| compound | case | theory | remark | shortest interfacial C-Hf bond, adsorbate C to substrate Hf [angstrom] | largest change in C-O bond length on adsorption [angstrom] |
|---|---|---|---|---|---|
| CO adsorbed on amorphous HfO2 with 6.7 OH per nm² | coverage 0.84 per nm², intact | r2SCAN+rVV10 | one small patch, and a learned potential made the glass | 2.58 | -0.001 |